2H-tungsten(IV) selenide ([1$\bar{1}$00], [0001] shear strain component = +4.5%) was studied in PBE (remark: doubtful), where its electron band mass equals 0.44 m0.
Within PBE, double perovskite strontium magnesium tungstate (I4/m) (-3% biaxial strain in (001), no Poisson relaxation) (remark: doubtful) is found to have an electron band mass of 1.23 m0.
Within r²SCAN, Cu$_{5}$Cl$_{4}$Br (I4/mmm) is found to have an electron band mass of 0.27 m0.
LaLuSi$_{2}$O$_{7}$ (C2) was studied in PBEsol, where its electron band mass equals 0.51 m0.
ScInN2 (P3m1) was studied in LDA, where its electron band mass equals 0.22 m0.
RbNiCl3 (P63/mmc) (-0.75% biaxial strain in the (0001) plane) was studied in r²SCAN (remark: doubtful), where its electron band mass equals 5.00 m0.
WMoO6 (P21/m) (+0.75% biaxial strain in the (001) plane) was studied in rev-vdW-DF2, where its electron band mass equals 0.58 m0.
Within r²SCAN, KInP$_{2}$O$_{7}$ (potassium indium pyrophosphate) (C2) is found to have an electron band mass of 0.59 m0.